When Sc4GeSe2S [P2/m] is calculated with r2SCAN, the lowest zone-centre optic mode frequency (negative when imaginary) is 106.6 1/cm.